Simulation summary

At the r2SCAN level, a (11-20) thin film of HfTe (slab thickness of about 7 Å) shows a CBM depth below vacuum of 3.6 eV.